wurtzite gallium nitride (P63mc), lithium–lithium defect pair (Li_{Ga}–Li_{i}), charge +1, spin 1, about Cs symmetry, nucleus: Ga with 4 N at 1.91 to 2.00 Å and 1 Li at 2.48 Å, 2.0 Å from the atom with the most spin by PBEsol on HSE06 geometries → quadrupole coupling eQVzz/h of ⁶⁹Ga 18.0 MHz, net spin on the atom (in its Voronoi cell) 0.002 electrons
beta-Ga2O3 (C2/m), Be on Ga's site next to Li on Ga's site, charge -2, spin 1/2, on the Ga site with 4 O at a mean 1.84 Å and the Ga site with 6 O at a mean 2.00 Å, about C1 symmetry, nucleus: Ga with 4 O at 1.82 to 1.86 Å, 3.57 Å from the atom with the most spin by r2SCAN on HSE06 geometries → quadrupole coupling eQVzz/h of ⁶⁹Ga -20.0 MHz, net spin on the atom (in its Voronoi cell) -0.001 electrons